Simulation summary

* orthorhombic RuSi₂ [No. 64]: DFT (r2SCAN) K0 201 GPa